{"compound": "Li2Fe5S8", "space_group": "P1", "method": "r2SCAN", "largest atomic moment [μB]": 3.41, "lead of parallel spins over the best other order [meV per magnetic atom]": -451}
{"compound": "LiBe3O2F3", "space_group": "I-4m2", "method": "HSE06", "calculated least direct gap [eV]": 8.79}
{"compound": "Nb4Se", "space_group": "P42/m", "method": "r2SCAN+rVV10", "energy of formation [eV/atom]": -0.38}
{"compound": "Cl4O3", "space_group": "P1", "method": "r2SCAN+D4", "volume [Å³/atom]": 25.4}
{"compound": "half-Heusler YAuSn", "space_group": "F-43m", "method": "PBE", "net moment [μB/atom]": 0.00}
{"compound": "SrMg2Br6", "space_group": "P-31m", "method": "HSE06+D3", "calculated band gap [eV]": 5.38}
{"compound": "ReCoP", "space_group": "Pnma", "method": "PBE", "volume [Å³/atom]": 11.9}
{"compound": "Rb3CuO3", "space_group": "P63/m", "method": "r2SCAN", "volume [Å³/atom]": 22.6}
{"compound": "HgPt4S5", "space_group": "I-4m2", "method": "r2SCAN", "energy of formation [eV/atom]": -0.41}
{"compound": "CsPd3PbS2", "space_group": "R-3m", "method": "r2SCAN", "largest atomic moment [μB]": 0.20, "magnetisation [T]": 0.05, "size of the spin polarisation at Fermi level [%]": 1, "lead of parallel spins over the best other order [meV per magnetic atom]": 0.0}
{"compound": "BaTa2O5F2", "space_group": "I4/mmm", "method": "r2SCAN+rVV10", "shear modulus [GPa]": 72, "Young's modulus [GPa]": 175}
{"compound": "Pm2Pd6B", "space_group": "P4/mmm", "method": "r2SCAN", "remark": "4f moments left out", "net moment [μB/atom]": 0.00}
{"compound": "AlB2-type ytterbium disilicide", "method": "r2SCAN", "shear modulus [GPa]": 40, "Young's modulus [GPa]": 103}
{"compound": "MnReF6", "space_group": "I4/m", "method": "r2SCAN", "magnetisation μ0M in r2SCAN [T]": 0.18}
{"compound": "CaCrF4", "space_group": "I4/mcm", "method": "r2SCAN+U", "largest atomic moment [μB]": 3.09, "magnetisation [T]": 0.60, "lead of parallel spins over the best other order [meV per magnetic atom]": 0.0}
{"compound": "Heusler Fe2MnSi", "method": "r2SCAN", "remark": "the crystal is unstable", "energy given off on taking up F2 [eV per molecule]": 9.90}